Calculated properties

* Y2Ir3Al9 (#15): r²SCAN Ir–Al nearest-neighbor distance 2.55 angstrom, Y–Al nearest-neighbor distance 3.02 angstrom